Computed values

MnGaAl2 in No. 139, (100)-oriented surface, 5.6 Å thick layer; SOGGA (remark: doubtful: it includes the strain energy of another functional's geometry); surface energy per unit area 1.80 J/m²
Ir4Rh in No. 87, (110)-oriented surface, 4.3 Å thick layer; v2-sregTM; vacuum work function 5.14 eV